InGaZnO₄ quenched into the amorphous state at 270 K ps⁻¹, H atom (neighbours Ga at 1.52 Å (which has 3 O); nearest O at 2.22 and 2.57 Å) at interstitial H (charge -1; as H on metal; nearest metals Ga at 1.5 Å, Zn at 2.5 Å, In at 2.6 Å, Zn at 2.9 Å and In at 3.3 Å); HSE06 on r²SCAN geometries (remark: such values missed their lab check, which had only other elements; a learned potential made the glass; usually not the lowest form at this charge); ²H NMR quadrupolar coupling parameter C_Q 0.083 MHz; EFG tensor asymmetry 0.06